## Te_Se in free-standing monolayer InSe
r²SCAN+rVV10 results
remark: not checked against measurements
E_f^0 referenced to solid tellurium and solid selenium: 0.50 eV

## an adatom of K on free-standing monolayer 2H-WSe2
rev-vdW-DF2 results
remark: depends on the cell's size; not checked against measurements
zero-charge defect formation energy, bcc potassium metal reservoir: -0.25 eV